ordered Ga0.5Al0.5As in Pmn21, (100)-oriented surface, 4.1 Å film by LDA → theoretical E_g (direct) 1.967 eV
diamond-cubic Ge in Fd-3m, (001)-oriented surface, 17.3 Å film, hydrogen-capped by LAK (remark: doubtful: it includes the strain energy of another functional's geometry) → surface energy γ relative to the bulk crystal and gas-phase H2 0.547 J/m2
CuAu-ordered Ga0.5Al0.5N, neutral V_Ga center, 32-atom cell, from the pure elements by PBEsol+D3 (remark: doubtful: it includes the strain energy of another functional's geometry) → formation energy E_f 7.9 eV
Si-I, (001)-oriented surface, 9.5 Å film, hydrogen-capped by PBEsol → electron affinity χ 3.9 eV
ZrTiNbN3 in Imm2, neutral Nb-on-Zr antisite, 30-atom cell by PBEsol → DOS near E_F (about ±0.4 eV) 0.403 states/eV per atom
orthorhombic SrCuO2 by WC → DOS near E_F (about ±0.2 eV) 0.174 states/eV per atom
NaAgCo2O4 in C2/m, (010)-oriented surface, 7.2 Å film by PBE → theoretical energy band gap 0.0 eV
NbVO5 in Cm, (010)-oriented surface, 3.7 Å film by r2SCAN → IP 7.1 eV
Al3InGa2P2Sb4 in C2 by r2SCAN → mean interatomic distance between indium and its 4 nearest neighbouring atoms 2.692 Å, mean interatomic distance between aluminum and its 4 nearest neighbouring atoms 2.545 Å
MgCd3Zn2Te6 in P3m1, neutral V_Te center (site 4 of 6), 36-atom cell, from the pure elements by PET-OMat-S (machine-learned potential) → formation energy E_f 2.6 eV
MoNi in P4/nmm, (100)-oriented surface, 11.0 Å film by PBEsol → WF 4.2 eV
Nb2CN in Amm2 by r2SCAN+rVV10 → DOS near E_F (about ±0.4 eV) 0.484 states/eV per atom
HfPt3S3Te4Se, sheet by PBE → WF 4.4 eV
Ca2PbTiO6 in I4/m by SCAN (remark: doubtful: it includes the strain energy of another functional's geometry) → E_form -2.7 eV/atom
W3Ge2Si4 in Fmm2, (010)-oriented surface, 6.9 Å film by PBEsol → DOS near E_F (about ±0.2 eV) 0.711 states/eV per atom
ordered Ga0.625Al0.375N in P3m1 by PBE → unit-cell edge length a 3.184 Å, cell length c 20.67 Å